Computed values

When Cd2MgO4Zn in No. 6 (+1.6% biaxial strain in the (100) plane) is calculated with DFT (PBEsol), the longest distance from Cd to its first shell of neighbours is 2.280 Å and the strain normal to the (100) plane is -3.511 %. We ran DFT (PBEsol) on CdSSeZn in No. 26 (+1.2% uniaxial strain along [010]) and found that its longest distance from Cd to its first shell of neighbours is 2.613 Å and its mean transverse strain is -0.406 %.